single-layer GaSe-structured AlSe atop a polar single layer of α-In2Se3-structured Ga2Se3 (1×1 on 1×1 cells, the polar layer strained to fit, the polar layer's dipole away from GaSe-type AlSe, which lies on its sixfold side) was studied in HSE06 on r2SCAN+rVV10 geometries (remark: not checked against measurements), where its valence band offset (GaSe-type AlSe's edge minus the polar layer's) equals 0.257 eV, its valence band edge of GaSe-type AlSe relative to the vacuum below the polar layer equals -4.950 eV, its conduction band offset (GaSe-type AlSe's edge minus the polar layer's) equals 0.946 eV and its conduction band edge of GaSe-type AlSe relative to the vacuum below the polar layer equals -2.372 eV.
cleavage of hydrogen from surface-bound CHCHNH, with CHCHN and H both staying adsorbed, on NiAl(100) terminated by aluminum was studied in r2SCAN+rVV10//rev-vdW-DF2 (remark: the same calculation in rev-vdW-DF2 missed its lab check), where its activation barrier from the adsorbed reactant equals 1.48 eV.
the reaction CH3OH* → CH3* + OH* on Ru(0001) precovered with 5.9 CH3 per nm² (1.02 nm² cell) was studied in rev-vdW-DF2 (remark: not checked against measurements), where its reaction energy (each species adsorbed separately) equals -0.68 eV.
The band of the torsion of OH bonded to Si (mixed with the bend of OH bonded to Al; one mode per cell) at the reacting site before the step Al-O-H* + Hf(NMe2)4 → Al-O-Hf(NMe2)3* + HNMe2 (earlier: AlMe3 monomer binds at O-H and loses Me as CH4, then H2O replaces the grafted group's Me with OH, releasing CH4 (twice)) on α-cristobalite SiO2(101) with 4.9 single silanols per nm² (1.6 nm² cell) was studied in r2SCAN+rVV10 (remark: not checked against measurements), where its infrared intensity (per cell, field normal to the surface) equals 5.9 km/mol.
Within HSE06 on r2SCAN geometries, Ge_P-doped InAlP2 (P-4m2) at 6.25% site fraction, 1.4×10²¹ Ge/cm³ (ordered alloy, periodic array of neutral dopants, at the undoped r2SCAN lattice, no spin-orbit coupling) (remark: not checked against measurements) is found to have a computed band gap of the undoped host of 2.265 eV.
Within HSE06 hybrid DFT, an Al–Cl defect pair (AlSi–ClC) in 4H-SiC (in its lowest form at each charge) (remark: not checked against measurements) is found to have a change in formation energy at a hydrostatic volume change of -1.5% (charge 0) of 318 meV, a change in formation energy at a hydrostatic volume change of +1.5% (charge 0) of -314 meV, a change in formation energy at -2% biaxial strain in the (001) plane (charge 0) of 866 meV, a change in formation energy at +2% biaxial strain in the (001) plane (charge 0) of -921 meV, a change in formation energy at -1% strain under uniaxial stress along [100] in the most favourable orientation (charge 0) of 142 meV and a change in formation energy at +1% strain under uniaxial stress along [100] in the most favourable orientation (charge 0) of -201 meV.
A substitutional Cu impurity at the Ga site (CuGa) in GaAs (net spin 1 μB at charge -1 and 0 μB at charge -2) was studied in HSE06 hybrid DFT (remark: from an extrapolated curve; such barriers missed their lab check, and real ones can be far lower), where its classical capture barrier from the configuration-coordinate curves (hole capture at charge -2) equals 0.57 eV.
Within harmonic transition-state theory on RPBE//rev-vdW-DF2, CHNH2* → NH2* + CH* on the Sc/Si-terminated ScSi(010) surface (lattice parameters c < a < b) is found to have a log10 of the forward rate constant in s⁻¹ (200 °C) of 8.3, a log10 of the forward rate constant in s⁻¹ (300 °C) of 9.2, a log10 of the forward rate constant in s⁻¹ (400 °C) of 9.9 and a log10 of the backward rate constant in s⁻¹ (300 °C, per site at unit coverages) of -4.8.
Within r2SCAN meta-GGA, C on O's site next to Sc on Hf's site in HfO2 [Pca21] (in its lowest form at each charge) (remark: not checked against measurements) is found to have a transition level above valence band (+3/+2) of 1.96 eV, a pressure coefficient of the transition level's height above the valence band (+3/+2) of -21 meV/GPa and a pressure coefficient of the transition level's depth below the conduction band (+3/+2) of 32 meV/GPa.
The reaction CH3* + H* → CH4(g) (recombinative desorption) at two neighbouring top atoms (In-CH3 and In-H) on otherwise H-covered InN(0001) (H on three top atoms in four, 1.30 nm² cell) was studied in transition-state theory on rev-vdW-DF2//r2SCAN+rVV10 (remark: r2SCAN+rVV10 missed its lab check on barriers), where its log10 of the rate constant of crossing the barrier in s⁻¹ (400 °C) equals 0.5, its log10 of the rate constant of crossing the barrier in s⁻¹ (550 °C) equals 2.7 and its log10 of the rate constant of crossing the barrier in s⁻¹ (700 °C) equals 4.2.
an O vacancy near the interface between monoclinic ZrO2(001) and amorphous SiO2, ZrO2 on top (4.6 Å into the amorphous SiO2 from interface 2, at a site bonded to 2 Si) was studied in r2SCAN meta-GGA (remark: one site in one model; a metastable level in HSE06; the same calculation in HSE06 missed its lab check), where its transition level above valence band of monoclinic ZrO2 (+1/0) equals 0.64 eV.
Within r2SCAN meta-GGA, an In atom (bonded to 5 O; to 6 O without the defect; 2.40 Å from the defect) at an O vacancy (charge +2; the missing O was bonded to 3 In and 1 Zn; nearest metals Zn at 2.0 Å, In at 2.4 Å, In at 2.5 Å, In at 2.6 Å and In at 3.3 Å) in amorphous In-Zn oxide (In:Zn = 2:1) (remark: such values missed their lab check, which had only other elements; a learned potential made the glass) is found to have a quadrupole coupling C_Q of ¹¹⁵In of 180 MHz and a field-gradient asymmetry η of 0.48.